Within OFR2, Rh-site Ag in Ca2Rh3Pt (R-3m, No. 166) (1 in 12) is found to have a N(E) within ~0.4 eV of EF of 0.709 states/eV per atom.
Within DFT-PBEsol, B-site S in molybdenum triboride (R-3m, No. 166) (1 in 24) is found to have a N(E) within ~0.4 eV of EF of 0.246 states/eV per atom.
Au6Sn3Bi (Cmc21) was studied in DFT-PBEsol, where its N(E) within ~0.4 eV of EF equals 0.353 states/eV per atom.
A neutral Sc vacancy defect (next to 3 P and 3 S) in Sc8P3S4 (C2/m, No. 12) (30-atom cell) was studied in OFR2, where its N(E) within ~0.4 eV of EF equals 0.391 states/eV per atom.
Sc-site Hf in Sc2ZrCo3 (P4/mmm, No. 123) (1 in 8) was studied in DFT-PBEsol, where its N(E) within ~0.4 eV of EF equals 0.723 states/eV per atom, its spin polarisation near the Fermi level equals 6.58 %, its net μ_spin per cell equals 3.977 Bohr magnetons and its maximum local spin moment equals 0.564 Bohr magnetons.
Within optB86b-vdW, TaCr2 (Fd-3m) is found to have a N(E) within ~0.4 eV of EF of 1.081 states/eV per atom.
Within BEEF-vdW, BaPdGe2 (R-3m, No. 166) is found to have a N(E) within ~0.4 eV of EF of 0.344 states/eV per atom.
Sn-site Ga in SiSn (Pmna, No. 53) (1 in 16) was studied in MS-B86bl, where its N(E) within ~0.4 eV of EF equals 0.091 states/eV per atom.
La3ScZn4 (P4/mmm) was studied in DFT-r2SCAN, where its N(E) within ~0.4 eV of EF equals 0.951 states/eV per atom.
Within DFT-HSE06, Ag substituting for Pt in RuPtNi2Al4 (P4/mmm) (1 in 4) is found to have a N(E) within ~0.4 eV of EF of 0.294 states/eV per atom.
Within DFT-PBEsol, Pd3Al (P4/mbm, No. 127) is found to have a N(E) within ~0.4 eV of EF of 0.621 states/eV per atom.
Al-site Ta (site 5 of 5) in titanium trialuminide (I4/mmm, No. 139) (4.17% Ta) was studied in DFT-r2SCAN, where its N(E) within ~0.4 eV of EF equals 0.389 states/eV per atom.